Calculated properties

A Rh-on-Si substitution in orthorhombic Si<sub>2</sub>ON<sub>2</sub> (space group Cmc2<sub>1</sub>) was studied in DD-RSH-CAM, where its nearest-neighbor Rh-O distance (charge state +3) equals 1.77 angstrom, its displacement of Rh from the lattice site in charge state +3 equals 0.18 angstrom, its nearest-neighbor Rh-O distance (charge state +1) equals 1.77 angstrom, its displacement of Rh from the lattice site in charge state +1 equals 0.18 angstrom, its nearest-neighbor Rh-O distance (charge state 0) equals 1.86 angstrom and its displacement of Rh from the lattice site in charge state 0 equals 0.24 angstrom. Within rev-vdW-DF2 on r2SCAN+rVV10 geometries, the reaction Si-N + H2 → Si-H + H-N of one molecule with one Si-N bond in amorphous SiOCN with 11% H (modelled as Si40O40N18C10H14) (at one 1.75 Å bond picked for a low product, with the attacked Si bonded to 2 O and 2 N, and the leaving N to 3 Si at angles of 125° and 126° to the bond) (remark: the same calculation in r2SCAN+rVV10 missed its lab check on reaction energies; the glass is a bond-switching model) is found to have an energy change on reaction, starting from the free gas and the gas-free glass (negative when favoured) of -0.13 eV. the acac-release step SiHOC(CH<sub>3</sub>)(CHC(CH<sub>3</sub>)(O))* ⟶ acac* + SiH* at the Rh(211) surface (acac: acetylacetonate) was studied in r2SCAN+rVV10//rev-vdW-DF2 (remark: not checked against measurements; a bond is so stretched that an adsorbate may be little more than its pieces; the slab's lower magnetic state isn't used), where its reaction energy with each species adsorbed separately equals -0.40 eV. the isolated neutral Br–Ag diatomic system (lowest electronic state found, relative to the separate atoms) was studied in scalar-relativistic Hartree-Fock (remark: not checked against measurements), where its interaction energy ΔE<sub>int</sub> at 0.7 Å equals 804.3 eV, its interaction energy ΔE<sub>int</sub> at 0.8 Å equals 497.7 eV, its interaction energy ΔE<sub>int</sub> at 0.9 Å equals 305.0 eV, its interaction energy ΔE<sub>int</sub> at 1 Å equals 186.9 eV, its interaction energy ΔE<sub>int</sub> at 1.1 Å equals 116.4 eV and its interaction energy ΔE<sub>int</sub> at 1.2 Å equals 73.88 eV. Within r2SCAN ΔSCF on r2SCAN+rVV10 geometries, a C atom (in C2HF3O2; bonded to 3 F and C) of reacted CF3COOH (turned into C3H4F3O2 (with CH3 from the slab, on Si)) on TMS-functionalized α-cristobalite SiO<sub>2</sub>(101) with 2.4 O-TMS and 2.4 OH per nm² (coverage 0.61 per nm²) (remark: its lab check passed, but had no case like this; one of several forms of this termination; other products may be lower) is found to have an E<sub>B</sub>(C 1s) (adsorbate-free surface E<sub>vac</sub> = 0, calibrated to one experimental line) of 297.10 eV. Within r²SCAN, a substitutional Cu dopant in cubic Ag (space group Fm-3m) (108-site supercell) is found to have a Bader charge on Cu of 0.10 e, a nearest Cu–Ag separation of 2.86 angstrom, an off-centre shift of copper relative to its lattice site of 0.00 angstrom, a nearest-neighbour coordination of copper of 12, a defect relaxation volume of -6.3 Å3 and a hydrostatic component of the elastic dipole, Tr(P)/3 of -4.1 eV. Within r²SCAN, Nb3Bi (space group Pm-3n) (r2SCAN structure) is found to have an average carrier speed at the Fermi level of 3.39 ×10⁵ m/s. The band of the bend of SiH bonded to Ge and two Si (2 modes per cell) at the reacting site after the step GeH4(g) → GeH3* + H* (at the two atoms of one dimer (bare Si and bare Si)) on clean Si0.75Ge0.25(001)-2×1 (2.4 nm² cell) was studied in r2SCAN+rVV10 (remark: the product may have lower forms), where its intensity-weighted band centre (harmonic) equals 615 cm⁻¹ and its ν̃_harm with H replaced by ²H equals 465 cm⁻¹. Within ωB97X-D3(BJ), the transition state of the gas-phase ligand exchange B(CH3)3 + Zn(C2H5)2 → B(CH2CH3)(CH3)2 + Zn(C2H5)(CH3) (singlet path, step 2 of 2) is found to have a zinc–carbon distance for the bond that the reaction forms of 2.03 angstrom and a Mayer bond order of the new Zn–C bond made by the reaction of 0.79. interstitial H near the Si<sub>3</sub>N<sub>4</sub>/Si(001) interface (1.5 Å into the amorphous Si3N4 from interface 1, bonded to 1 N at charge +1, bonded to 1 Si at charge -1) was studied in HSE (remark: one site in one model), where its spin-only total magnetic moment of the supercell, charge state -1 equals 0.00 Bohr magnetons, its nearest-neighbour distance of the H atom (H–Si), q = -1 equals 1.517 angstrom and its IAO charge on the hydrogen atom (q = -1) equals -0.22 e. The reaction MoO2Cl2 → MoO2Cl* + Cl* on hydroxylated ZrO<sub>2</sub>(-111) in the monoclinic phase, with 4.5 bridging OH/nm² (1.33 nm² cell) was studied in ωB97M-V//r2SCAN+rVV10 (remark: not checked against measurements; other bonds change too), where its adsorbed-product state energy with respect to the isolated reactants equals -2.58 eV. Ti-doped tetragonal HfO<sub>2</sub> (P42/nmc) with 6.25% of the cation sites substituted (clamped to the polar phase's (001) plane at 0% biaxial strain, in its own lowest orientation, one quasi-random Hf30Ti2O64 cell) was studied in r2SCAN+rVV10 (remark: not checked against measurements; the tetragonal cell is distorted, and is tetragonal only on average), where its theoretical E<sub>g</sub> (counting any defect levels) equals 3.75 eV. Within PBEsol ΔSCF on r2SCAN+rVV10 geometries, a C atom (in C8H10O2Ru; bonded to 3 H and C; one of 2 alike) of the adsorbed product of the step Ru(dmbd)(CO)3 → Ru(dmbd)(CO)2* + CO* (dmbd = 2,3-dimethylbutadiene) on Ru(0001), with a quarter layer of O in hcp hollows (2×2) (coverage 0.99 per nm²) (remark: not checked against measurements; the product may have lower forms) is found to have a core-level C 1s binding-energy shift (relative to C bonded to 3 H and C in gaseous Ru(dmbd)(CO)3, after adding the adsorbate-free surface's work function) of -1.20 eV. Within r2SCAN+rVV10, hydroxylated wurtzite ZnO(0001) (5.6 bridging OH per nm²) with adsorbed MoO<sub>2</sub>Cl<sub>2</sub> (coverage 0.92 per nm², intact) (remark: not checked against measurements; partly dissociated, with a bond stretched by over 18%; the slab has an unscreened polarization field; a bond of the surface opens) is found to have an E<sub>slab</sub>+ads − E<sub>slab</sub> − E<sub>ads</sub>,free of -3.69 eV. Within LAK on r2SCAN geometries, an O atom (bonded to 4 Zn; 3.47 Å from the defect) at an O vacancy (charge +2; the missing O was bonded to 4 Zn; nearest metals Zn at 2.0 Å, Zn at 2.4 Å, Zn at 2.4 Å, Zn at 2.5 Å and Zn at 3.2 Å) in amorphous In-Zn-O with In:Zn = 1:5 (remark: such values missed their lab check; a learned potential made the glass; includes a lasting rearrangement of the glass) is found to have a ¹⁷O NMR quadrupolar coupling parameter C_Q of 1.76 MHz. Within DD-r2SCAN + one-dimensional multiphonon theory with HSE06 coupling, a Ca-on-Hf substitution in monoclinic HfO<sub>2</sub> (net spin 1 μB at charge -1 and 0 μB at charge -2) (remark: one charge is never the lowest (negative U); the host also self-traps holes; from an extrapolated curve; near or past the s-wave limit, so it only shows fast capture; such values missed their lab check badly, and real capture can be far faster) is found to have a hole capture cross-section σ<sub>p</sub> at 300 K via direct multiphonon emission, defect charge q = -2 before capture of 3.1e-12 cm².